1. AgZrNO in P4/mmm, at 10 GPa: DFT-r2SCAN relative volume variation -4.324 %